Computed values

| Crystal | Case | Theory | Remark | Energy change from the stoichiometric interface (relative to F2 at 0 K, uncorrected) [eV per F added] |
|---|---|---|---|---|
| polar orthorhombic Hf0.5Zr0.5O2(111) thin film (space group Pca2_1) with rhodium (111) top and bottom electrodes shorted together | 6 cation planes thick, ordered alloy, fcc Rh strained to fit the film, abrupt single-domain model, polarization counted from cubic fluorite, with 1/2 F added for each outermost cation at its top interface, polarized away from the top interface | RPBE on r2SCAN+rVV10 geometries | not checked against measurements; includes any change in the interface's reconstruction | -2.77 |